DFT results

Ca/W co-substituted Pca2₁ Hf0.5Zr0.5O2 (Ca on 6.25% of cation sites, W on 6.25% of cation sites) (unstressed, one Hf14Zr14Ca2W2O64 special quasi-random structure, single-domain, long axis labelled 1, positive 3 along the polarization relative to the fluorite parent phase) was studied in PBEsol (remark: not checked against measurements), where its elastic stiffness constant C44 equals 80 GPa, its elastic stiffness constant C55 equals 79 GPa and its elastic stiffness constant C66 equals 115 GPa. a (001) superlattice of perovskite SrTiO3 and LaAlO3 (3 and 1 cation planes in turn, stress-free, space group P4bm, pseudocubic axes a ≤ b) was studied in PBEsol (remark: not checked against measurements; omits the quantum motion that keeps real SrTiO3 non-polar), where its average a-axis polar displacement of titanium atoms equals 0.000 angstrom, its average b-axis polar displacement of titanium atoms equals 0.000 angstrom, its average polar displacement of Ti along c equals 0.070 angstrom and its formal-charge ionic polarization equals 6.3 μC/cm2. Within PBE0-D3(BJ)//ωB97X-D3(BJ), the gas-phase dissociation Al(OiPr)2 → Al(OiPr) + OiPr (remark: not checked against measurements) is found to have a bond cleavage energy at 0 K of 2.73 eV. An N atom (in C12H33HfN4; bonded to H, 2 C and Hf; donating an H bond to O) of reacted Hf(NEtMe)4 (turned into C12H33HfN4 (with H from the slab, on O)) on α-quartz SiO2(0001) with 9.7 geminal silanols per nm² (coverage 0.70 per nm²) was studied in r2SCAN ΔSCF on r2SCAN+rVV10 geometries (remark: not checked against measurements; other products may be lower), where its change in N 1s binding energy from its value for N bonded to 2 C and one Hf in tetrakis(ethylmethylamido)hafnium(IV) vapour equals 2.63 eV, its initial-state component of the N 1s XPS chemical shift relative to nitrogen bonded to 2 C and Hf in gaseous tetrakis(ethylmethylamido)hafnium equals 2.69 eV and its final-state contribution to the N 1s core-level shift relative to N bonded to 2 C and Hf in gas-phase Hf(NEtMe)4 equals -0.06 eV. Butanethiol adsorbed on chlorinated monoclinic HfO2(-111), with 2.3 terminal Cl and 6.9 bridging Cl per nm² (1.31 nm² cell) was studied in transition-state theory on optB88-vdW//r2SCAN+rVV10 (remark: not checked against measurements; includes the strain of a crowded layer), where its Arrhenius activation energy of molecular desorption at 250 °C equals 0.53 eV, its base-10 logarithm of the rate constant for desorption of the intact molecule in s⁻¹ at 150 °C equals 10.5, its base-10 logarithm of the rate constant for desorption of the intact molecule in s⁻¹ at 250 °C equals 11.8, its base-10 logarithm of the rate constant for desorption of the intact molecule in s⁻¹ at 350 °C equals 12.6 and its base-10 logarithm of the rate constant for desorption of the intact molecule in s⁻¹ at 450 °C equals 13.1. Within rev-vdW-DF2//r2SCAN+rVV10, the reaction C4H9S* + H2O → BuSH + OH* at a full inhibitor layer of butanethiol (bound by BuSH + OH* → C4H9S* + H2O; 4.1 per nm²) on W native oxide, modeled as a-WO3 with 4.1 OH/nm² (1.46 nm² of surface per supercell) (remark: r2SCAN+rVV10 missed its lab check on layers' densities and losses; one patch of a glass that a learned potential made) is found to have a final-state energy with products adsorbed, relative to reactants at infinite separation of -0.59 eV, a reaction energy to the fully separated products, referenced to the separated reactants of 0.00 eV and a ΔE_des (gaseous product) of 0.59 eV. Within r2SCAN-D4//ωB97X-D3(BJ), the gas-phase electron-impact dissociative ionization e + HOCH2CH2OH → CH2OH⁺ + CH2OH + 2e (parent molecule: ethylene glycol) is found to have a thermochemical threshold Eth(0 K) of 10.97 eV. gaseous MoO2(OEt)⁻ (anion of: ethoxodioxomolybdenum) was studied in ωB97M-V//ωB97X-D3(BJ), where its spin multiplicity of the ground state equals 1. wurtzite GaN alloyed with Y at 8.33% of the cation sites ((0001) film, +1% biaxial strain, one Ga44Y4N48 SQS) was studied in LDA (remark: not checked against measurements), where its open-circuit longitudinal sound velocity along the c axis equals 7.42 km/s. aqueous [Ru(N2H4)(H2O)5]³⁺ (octahedral, doublet, ligand bound by 1 amine N; ligand, in any protonation state: hydrazine) was studied in B3LYP-D4/C-PCM with no outer waters, where its length of the O–H bond to the most positive H atom equals 0.975 angstrom, its vibrational ZPE equals 491.8 kJ mol⁻¹ and its number of atoms directly bonded to the ruthenium atom equals 6. CuHf4Si4 (No. 12) (r²SCAN geometry, b < c < a setting) was studied in HSE06 + Boltzmann transport with a constant relaxation time (remark: the same calculation in r2SCAN missed its lab check on Hall coefficients for a constant mean free path), where its direction-averaged ordinary low-field Hall coefficient RH at 295 K (negative for electrons) equals 8.15 ×10⁻¹⁰ m³/C. Within transition-state theory on HSE06-D3(BJ)//r2SCAN+rVV10 with a ωB97M-V cluster correction, the reaction SiH2CH3* + H* → SiH2* + CH4(g) (elimination from an adsorbed fragment; the group's CH3 leaves with the other site's H) at two bonded surface atoms (Ge-SiH2CH3 and Ge-H) on otherwise hydrogen-covered (110) surface of silicon (simulation box cross-sectional area: 1.25 nm2) (remark: not checked against measurements) is found to have a log10 of the rate constant of crossing the barrier in s⁻¹ (from the start of the path, 400 °C) of -7.1, a log10 of the rate constant of crossing the barrier in s⁻¹ (from the start of the path, 600 °C) of -2.4, a log10 of the rate constant of crossing the barrier in s⁻¹ (from the start of the path, 800 °C) of 0.6 and a log10 of the rate constant of crossing the barrier in s⁻¹ (from the start of the path, 1000 °C) of 2.7. Within r2SCAN, wurtzite Al0.75Sc0.25N with C on 2.08% of the anion sites and O on 2.08% of the anion sites (stress-free, one quasi-random Al36Sc12CN46O cell, single domain) (remark: not checked against measurements) is found to have an elastic stiffness constant C11 of 332 GPa, an elastic stiffness constant C12 of 149 GPa, an elastic stiffness constant C13 of 125 GPa, an elastic stiffness constant C33 of 243 GPa and an elastic stiffness constant C44 of 108 GPa. Within r2SCAN + Boltzmann transport with a constant mean free path, Cu4Pd (No. 84) (geometry optimized at the r²SCAN level) (remark: this method missed its lab check; the bands' parts of the mean Hall coefficient nearly cancel, so unequal scattering could change even its sign) is found to have an ordinary Hall effect (OHE) coefficient in a weak a-axis magnetic field at 295 K (negative for electrons) of -1.29 ×10⁻¹⁰ m³/C, a RH (ordinary, B → 0, B ∥ c, T = 295 K, negative if electron-like) of 1.89 ×10⁻¹⁰ m³/C and a direction-averaged ordinary low-field Hall coefficient RH at 295 K (negative for electrons) of -0.233 ×10⁻¹⁰ m³/C. gaseous PtOBr (name: bromooxoplatinum) was studied in r2SCAN-D4//ωB97X-D3(BJ) (remark: a ground state's spin is unsure), where its quartet-state electronic energy with respect to the doublet state equals 0.26 eV. substitutional Si on the C site near the SiO2/4H-SiC(1-100) interface (interface 1, depth 0.2 Å into a-SiO2, CN(O) = 1, CN(Si) = 3) was studied in HISS (remark: one site in one model; the same calculation in HSE06 missed its lab check), where its (+1/0) charge transition level above the VBM of 4H-SiC equals 0.70 eV. Au on Si's site in diamond cubic Si (Fd-3m) (net spin 2 μB at charge +1 and 1 μB at charge 0) was studied in r2SCAN (remark: the spin is unsure; a lower electronic state was found; from an extrapolated curve; such barriers missed their lab check, and real ones can be far lower), where its classical hole capture barrier at charge 0 from the configuration coordinate diagram equals 0.00 eV. Within r2SCAN, a Si dangling bond (backed by one Ge, one O and one Si) with added OH near the interface of HfO2/SiO2 on Si0.75Ge0.25(001) strained to Si (0.6 Å inside Si0.75Ge0.25 from interface 1, the top Si0.75Ge0.25 (001) surface capped by SiO2) (remark: one site in one model; this method missed its lab check) is found to have a r(O-H) at charge 0 of 0.962 angstrom, a harmonic O-H stretch wavenumber, charge state 0 of 3798 1/cm, an anharmonic O–H stretch-mode frequency at charge state 0 of 3621 1/cm, a harmonic O–D stretching frequency, charge state 0 of 2765 1/cm and an anharmonic stretch wavenumber of the O-D bond, charge 0 of 2671 1/cm. An N atom (in N2; bonded to N) of reacted N2O (split into N2 (on Ru) and O (on Ru)) on Ru(0001) with a quarter monolayer of atomic oxygen adsorbed at hcp hollows in a (2×2) arrangement (0.99 nm⁻² coverage) was studied in RPBE ΔSCF on r2SCAN+rVV10 geometries (remark: other products may be lower), where its nitrogen 1s electron binding energy below the Fermi level after calibration against a single experimental peak equals 398.72 eV. self-trapped holes (a peroxide at charge +2) in amorphous InGaZnO4 (cooled at 270 K/ps) (on atoms within a few Å of an O site at the top of the valence band, originally bonded to Zn at 1.94 Å, Zn at 1.99 Å, Zn at 2.00 Å, In at 2.22 Å, Fermi level at the conduction band minimum, against the perfect film) was studied in DD-PBE0 (remark: a learned potential made the glass; not checked against measurements, and a related check on crystals missed; a single hole may be bound too weakly; one site in one model; includes a lasting rearrangement of the glass), where its E_f (q = +1) equals 2.64 eV. Within r2SCAN-D4/SMD//B3LYP-D4, the aqueous cleavage of the In-O bond of In(OH)2(H2O)-OIn(OH)2(H2O) (a cluster model of In2O3) by NH3 (3 further explicit waters, etchant at 1 mol/L, a path on which the metal first binds the new group) (remark: this method missed its lab check; includes the metal's uptake of water; the metal may hold too few waters; forms with a further bridge, which can be much lower, were left out) is found to have a Gibbs free energy of the reactant complex relative to the separated reactants at 25 °C of -50.4 kJ mol⁻¹, a ΔG_TS1 relative to the sum of the isolated reactants (In–N bond making, T = 25 °C) of -27.5 kJ mol⁻¹, a relative Gibbs energy ΔG of the intermediate (bond uncleaved, incoming non-water group bound to the metal, 25 °C, separated reactants as zero) of -77.5 kJ mol⁻¹, a ΔG(isolated reactants → transition state 2) for cleavage of the In–O bond at 25 °C of -37.3 kJ mol⁻¹ and a Gibbs free energy change from the separated reactants to the product complex at 25 °C of -46.4 kJ mol⁻¹. Within r2SCAN+rVV10, the reaction Si-O + NH3 → Si-NH2 + H-O of one molecule with one Si-O bond in 7 at.% F-doped silica glass (SiOF) modeled as Si36F8O68 (at one 1.61 Å bond picked for a low transition state, with the attacked Si bonded to 1 F and 3 O, and the leaving O to 2 Si at an angle of 135° to the bond, in the product) (remark: the glass is a bond-switching model) is found to have a Bader charge on Si at the site of attack of 3.24 e, a Bader charge of the leaving oxygen of -1.47 e, a Bader charge on the N atom of the molecule of -1.65 e and a partial charge (Bader) on the transferred H of 0.67 e. Si3H8(a) → SiH3SiHSiH3(a) + H(a) on Si-terminated t-MoSi2(112) predosed to a coverage of 12.1 O atoms/nm² (slab area 1.24 × 10⁻¹⁴ cm² per cell) was studied in r2SCAN+rVV10//rev-vdW-DF2 (remark: the same calculation in rev-vdW-DF2 missed its lab check on clean surfaces' barriers; the surface itself rearranges; the layer has a lower arrangement that the search missed; may include a further rebuilding of the surface), where its activation energy (Ea) relative to the adsorbed reactant state equals 1.17 eV and its reverse barrier referenced to the products adsorbed separately equals 1.76 eV. Within PBE0-D3(BJ), gaseous SbH2(NCO) is found to have a molecular dipole moment of 3.24 D, a highest occupied molecular orbital (HOMO) energy of -7.66 eV, a computed ΔE_HOMO-LUMO of 6.11 eV, a zero-point vibrational correction of 70.3 kJ mol⁻¹, a S°(298 K) of 319 J/(mol K) and a harmonic vibrational frequency of the most intense IR band of 2343 1/cm.